Computed values

r²SCAN+U predicts that NaPuWO4(SeO4) (I-4, tetragonal) has a depth of the other spin channel's band edge below the valence band maximum of 2.59 eV and an energy of the other spin channel's band edge above the conduction band minimum of 0.68 eV.
r2SCAN meta-GGA predicts that Ce2SbS5Br (P21/c) has a depth of the other spin channel's band edge below the valence band maximum of 1.13 eV and an energy of the other spin channel's band edge above the conduction band minimum of 0.26 eV.
r²SCAN+rVV10 gives RbPuGeS4 (P-1, triclinic) a depth of the other spin channel's band edge below the valence band maximum of 0.98 eV and an energy of the other spin channel's band edge above the conduction band minimum of 1.11 eV.
r²SCAN+rVV10 predicts that (O2)Pd2(HF)2(HF2)F8 (P-1, triclinic) has a depth of the other spin channel's band edge below the valence band maximum of 0.01 eV and an energy of the other spin channel's band edge above the conduction band minimum of 0.80 eV.
r²SCAN+rVV10 gives Rb4Y3PuSe8 (R-3m, rhombohedral) a depth of the other spin channel's band edge below the valence band maximum of 0.95 eV and an energy of the other spin channel's band edge above the conduction band minimum of 0.55 eV.
r2SCAN meta-GGA gives CeGdS3 (Pnma, orthorhombic) a depth of the other spin channel's band edge below the valence band maximum of 1.07 eV and an energy of the other spin channel's band edge above the conduction band minimum of 0.06 eV.
r²SCAN+U+rVV10 gives C12H18Co3N4O18 (P-1, triclinic) a depth of the other spin channel's band edge below the valence band maximum of 0.18 eV and an energy of the other spin channel's band edge above the conduction band minimum of 0.01 eV.
r²SCAN+rVV10 predicts that CsTlPaCl6 (P-31c, trigonal) has a depth of the other spin channel's band edge below the valence band maximum of 2.67 eV and an energy of the other spin channel's band edge above the conduction band minimum of 0.18 eV.
r2SCAN meta-GGA predicts that La5GdN6 (P1) has a depth of the other spin channel's band edge below the valence band maximum of 0.02 eV and an energy of the other spin channel's band edge above the conduction band minimum of 0.02 eV.
r²SCAN+rVV10 predicts that C8H8N6NiS2 (P21/c, monoclinic) has a depth of the other spin channel's band edge below the valence band maximum of 0.33 eV and an energy of the other spin channel's band edge above the conduction band minimum of 2.07 eV.
r2SCAN meta-GGA gives Ra2AmF8 (C2/m, monoclinic) a depth of the other spin channel's band edge below the valence band maximum of 0.78 eV and an energy of the other spin channel's band edge above the conduction band minimum of 1.91 eV.
r²SCAN+U predicts that Mo2O2(PO4)(P2O7) (P-1, triclinic) has a depth of the other spin channel's band edge below the valence band maximum of 1.29 eV and an energy of the other spin channel's band edge above the conduction band minimum of 0.02 eV.
r²SCAN+U gives K3Mg2PuCl9 (P-3m1, trigonal) a depth of the other spin channel's band edge below the valence band maximum of 4.72 eV and an energy of the other spin channel's band edge above the conduction band minimum of 0.20 eV.
r2SCAN meta-GGA predicts that KEuSiS4 (P21, monoclinic) has a depth of the other spin channel's band edge below the valence band maximum of 0.20 eV and an energy of the other spin channel's band edge above the conduction band minimum of 3.71 eV.
r²SCAN+rVV10 predicts that Pa(HPO3)2 (P-3m1, trigonal) has a depth of the other spin channel's band edge below the valence band maximum of 3.70 eV and an energy of the other spin channel's band edge above the conduction band minimum of 0.32 eV.
r²SCAN+U gives Ba2CaCuFe2F14 (C2/c) a depth of the other spin channel's band edge below the valence band maximum of 0.58 eV and an energy of the other spin channel's band edge above the conduction band minimum of 0.05 eV.